Task: estimate the r²SCAN result for tetragonal La₂PtN₂ [No. 139].
Answer: formation energy from the elements -1.4 eV/atom

Task: estimate the HSEsol result for monoclinic Cs₂TeS₃ [No. 9].
Answer: net magnetization 0.0 μB per atom

Task: estimate the r2SCAN+U result for tetragonal Li₆Mn₃O₂F₈ [No. 115].
Answer: ρ 3.40 g/cm3 and E_compound − E_competing phases 69 meV atom⁻¹

Q: What does r²SCAN give for orthorhombic Zr₂Pt₂BeSi [No. 26]?
A: The ρ is 10.72 g/cm3, the E_compound − E_competing phases is 4 meV atom⁻¹, the cohesive energy is 6.27 eV/atom and the DOS at the Fermi level is 0.55 per eV per atom.

Task: estimate the r2SCANh result for orthorhombic LiBaTaSe₄ [No. 23].
Answer: theoretical band gap 2.6 eV

Task: estimate the the RPA on formation and cohesion (on PBEsol's orbitals) result for tetragonal Ti₄MoSiB₂ [No. 140] (remark: from hcp Ti).
Answer: formation energy in the random phase approximation -0.70 eV/atom

Task: estimate the r2SCAN+U result for monoclinic MnAuF₅ [No. 15].
Answer: net magnetization 0.0 μB per atom

Task: estimate the r2SCAN+U result for trigonal FeZrSbO₆ [No. 149].
Answer: formation energy from the elements -2.4 eV/atom